1. ordered BeTe$_{0.5}$S$_{0.5}$ (I-42d): r2SCAN+rVV10 formation enthalpy -0.8 eV per atom
2. Fe13Co2 (C2/m): DFT (r2SCAN) formation enthalpy -0.1 eV per atom
3. InGaSe$_3$ (P6$_1$): r2SCAN+rVV10 formation enthalpy -0.7 eV per atom
4. WTeSe (C2/m): r2SCAN+rVV10 formation enthalpy -0.3 eV per atom
5. Zr$_4$Co$_7$Ge$_6$ (Im-3m): DFT (r2SCAN) formation enthalpy -0.5 eV per atom
6. lithium thiogallate (Pna2$_1$): DFT (r2SCAN) formation enthalpy -1.2 eV per atom
7. Y$_2$ScN$_3$ (P-3m1): B3LYP formation enthalpy -1.9 eV per atom
8. Y$_2$Zn$_3$ (Immm): DFT (r2SCAN) formation enthalpy -0.3 eV per atom
9. Dy2VO5 (Pnma): r2SCAN+U formation enthalpy -3.5 eV per atom
10. SrNiSn (P21/c): DFT (r2SCAN) formation enthalpy -0.5 eV per atom
11. HfPd$_5$ (Cmmm): DFT (r2SCAN) formation enthalpy -0.6 eV per atom
12. Th2AlH4 (I4/mcm): DFT (r2SCAN) formation enthalpy -0.5 eV per atom
13. Dy$_5$AuTl$_4$ (P4/mmm): DFT (PBEsol) formation enthalpy -0.5 eV per atom
14. Bi$_4$O$_4$Se$_3$ (Amm2): HSE06+D3 formation enthalpy -0.9 eV per atom
15. Nd$_3$AsSe$_2$ (Immm): r2SCAN+rVV10 formation enthalpy -2.1 eV per atom
16. scheelite strontium tungstate: DFT (r2SCAN) formation enthalpy -2.9 eV per atom [observed: formation enthalpy = -393 kcal/mol (298 K)]